crystal, symmetry, system, theory, remark, total magnetic moment per cell [Bohr magnetons], largest atomic spin magnetic moment [Bohr magnetons]
titanium cobalt antimonide, No. 160, "Co-site Fe (Fe_{Co}), 25% Fe-doped, at a (111) biaxial strain of -2% (ordered structure's axes)", RPBE, "doubtful: the moment doesn't fit the electron count, so bands are partly filled on this k-mesh", 0.612, 0.569